Formula; Symmetry; System; Theory; Result
Ba3Ga4Si2; C2/m; -; DFT-PBEsol; ΔEf -0.51 eV atom⁻¹
Cd2OS; Pnma; V_S (q = 0) defect, vs. pure elements, 32 atoms/cell; r2SCAN+D4; defect formation energy 2.44 eV